BiRhSb [P2$_{1}$/c]
functional: r2SCAN
wavelength of the reflectance dip: 650 nm
dip reflectance: 53 %

PtRh$_{3}$ [C2/m]
functional: r2SCAN
wavelength of the reflectance dip: 410 nm
dip reflectance: 75 %

Rh$_{2}$TaTi [P4/mmm]
functional: r2SCAN
wavelength of the reflectance dip: 460 nm
dip reflectance: 51 %

Zn$_{9}$Sc$_{2}$Sr [R$\bar{3}$m]
functional: r2SCAN
wavelength of the reflectance dip: 570 nm
dip reflectance: 44 %

Mo$_{3}$Te$_{4}$ [R$\bar{3}$]
functional: r2SCAN
wavelength of the reflectance dip: 520 nm
dip reflectance: 37 %

Al$_{4}$AuIrSr$_{2}$ [Amm2]
functional: r2SCAN
wavelength of the reflectance dip: 430 nm
dip reflectance: 39 %

Al$_{2}$Ag$_{4}$Y [I4/mmm]
functional: r2SCAN
wavelength of the reflectance dip: 600 nm
dip reflectance: 50 %

Ba4Pt [Pm-3m]
functional: r2SCAN
wavelength of the reflectance dip: 470 nm
dip reflectance: 31 %

PdBiF$_{6}$ [Fm$\bar{3}$m]
functional: r2SCAN
wavelength of the reflectance dip: 720 nm
dip reflectance: 1 %

ZnIrRuGe [F$\bar{4}$3m]
functional: r2SCAN
wavelength of the reflectance dip: 740 nm
dip reflectance: 33 %

PdIn2 [Fm-3m]
functional: r2SCAN
wavelength of the reflectance dip: 530 nm
dip reflectance: 52 %

SnGaBa [P$\bar{6}$m2]
functional: r2SCAN
wavelength of the reflectance dip: 470 nm
dip reflectance: 36 %

Sr3Al4 [Immm]
functional: r2SCAN
wavelength of the reflectance dip: 410 nm
dip reflectance: 39 %

Y$_{6}$Te$_{5}$Se [C2/m]
functional: r2SCAN+rVV10
wavelength of the reflectance dip: 460 nm
dip reflectance: 15 %

InPd$_{4}$Sc$_{3}$ [R$\bar{3}$m]
functional: r2SCAN
wavelength of the reflectance dip: 450 nm
dip reflectance: 27 %

Al$_{4}$AuPd$_{3}$Y$_{2}$ [P$\bar{4}$m2]
functional: r2SCAN
wavelength of the reflectance dip: 390 nm
dip reflectance: 27 %